| Formula | Symmetry | System | Theory | Remark | Equilibrium E_a for Nb-vacancy-assisted diffusion from the ground-state site, Nb-rich [eV] | Equilibrium activation energy Q for diffusion via Nb vacancies in the N-rich limit, measured from its lowest-energy site [eV] |
|---|---|---|---|---|---|---|
| NbN | P-6m2 | dissolved Mn, rich limits set by the pure elements or spontaneous vacancies, ignoring other compounds | RPBE on r2SCAN geometries | the same calculation in r2SCAN missed its lab check | 5.38 | 3.47 |